Computed values

| Compound | Space group | System | Functional | Remark | Arithmetic mean of the Voigt and Reuss shear moduli [GPa] | Young's modulus (Voigt–Reuss–Hill average) [GPa] | c11 [GPa] | c12 [GPa] | c13 [GPa] | c33 [GPa] |
|---|---|---|---|---|---|---|---|---|---|---|
| Rb2MnBr2Cl2 | I4/mmm | 1 + 1 superlattice | PET-OMat-S (machine-learned potential) | not the ground state | 7.71 | 20.13 | 32.76 | 11.43 | 10.04 | 27.53 |